DFT results

## NH$_3$/D0_23-ZrAl$_3$(110) (Al-terminated)
r²SCAN+rVV10//rev-vdW-DF2 results
remark: the same calculation in rev-vdW-DF2 missed its lab check on binding energies
Gibbs free energy change on adsorption (harmonic) at 200 °C and 10 Pa: 0.07 eV
Gibbs free energy change on adsorption (harmonic) at 300 °C and 10 Pa: 0.28 eV
Gibbs free energy change on adsorption (harmonic) at 400 °C and 10 Pa: 0.48 eV